DFT results

LAK on r2SCAN geometries run on amorphous oxide of Ga and Zn in the atomic ratio 1:1, H atom (neighbours Zn at 1.64 Å (which has 3 O), Ga at 1.79 Å (2 O); nearest O at 2.63 and 2.65 Å) at an O vacancy holding one H (charge -1; as H on metal; the missing O was bonded to 2 Ga and 1 Zn; nearest metals Ga at 1.4 Å, Ga at 2.0 Å, Zn at 2.0 Å, Ga at 3.3 Å and Ga at 3.5 Å) (remark: such values missed their lab check, which had only other elements; a learned potential made the glass; metals trap two of the electrons; includes a lasting rearrangement of the glass) finished: electric quadrupole coupling constant C_Q of the ²H nucleus = 0.070 MHz, electric field gradient asymmetry parameter = 0.33